When CsRbLiRhBr6 (space group P3m1) (-1.5% biaxial strain in the (11-20) plane) is calculated with HSE06, the calculated lowest direct bandgap is 2.823 eV.

We ran optB88-vdW on PtCs2F4Cl2 (space group I4/mmm) and found that its calculated lowest direct bandgap is 1.804 eV.

We ran HSE06 on Pb2Sn2STe2Se (space group Pm) and found that its calculated lowest direct bandgap is 1.254 eV and its hole effective mass mh* harmonically averaged over directions is 0.720 m_e.

We ran WC on MgBaPO4F (space group C2/c) and found that its calculated lowest direct bandgap is 5.213 eV.

We ran rMGGAC on AgIF6 (space group Fm-3m) and found that its calculated lowest direct bandgap is 3.152 eV.

We ran LDA on InSiTe3 (space group P-31m) (remark: doubtful: the gap is so narrow that the bands may be crossed or inverted) and found that its calculated lowest direct bandgap is 0.568 eV.

We ran PBEsol on Ga5P4As (space group I-4m2) and found that its calculated lowest direct bandgap is 1.351 eV. In the lab, GaP0.8As0.2 (alloy, F-43m) shows a smallest direct gap of 2.44 eV (polycrystal, 1e+17 carriers per cm³, 300 K, electroreflectance).

When CrVO4-type aluminum phosphate is calculated with DD-r2SCANH, the calculated lowest direct bandgap is 9.598 eV.

We ran HISS on GaInPAs (space group P3m1) and found that its calculated lowest direct bandgap is 1.258 eV.

We ran HISS+SOC on ZnHg2PbS4 (space group R3m) (at the lattice parameters of CdHg2ZnS4) and found that its calculated lowest direct bandgap is 1.977 eV.

We ran rMS-RPBEl on Cs5F4Cl (space group C2/m) ([100]–[010] shear strain: +2.25%) and found that its calculated lowest direct bandgap is 6.136 eV.

We ran HSE06 on RbAuS2 (space group Pmmm) and found that its calculated lowest direct bandgap is 2.007 eV.

When CaAl2O4 (space group P21/m) is calculated with B1WC, the calculated lowest direct bandgap is 6.654 eV.

We ran HSE06 on Ga7NP6 (space group R3m) and found that its calculated lowest direct bandgap is 0.432 eV and its hole effective mass mh* harmonically averaged over directions is 0.264 m_e.

When Mg3HgSe3Te (space group P3m1) (biaxial ε∥ = -2.4%, (11-20) plane) is calculated with r2SCAN, the calculated lowest direct bandgap is 0.980 eV.

When Sn3GeO8 (space group P-4m2) (biaxial ε∥ = +1%, (110) plane) is calculated with DD-PBE0, the calculated lowest direct bandgap is 4.093 eV.